formula; symmetry; system; theory; relaxed interlayer distance between layers 1 and 2 from the top [Å]; relaxed interlayer distance between layers 2 and 3 from the top [Å]; relaxed interlayer distance between layers 3 and 4 from the top [Å]
PtAl2; Fm-3m; isolated 2.29 nm thick (110) slab, 11 atomic layers; r²SCAN; 1.990; 2.081; 2.086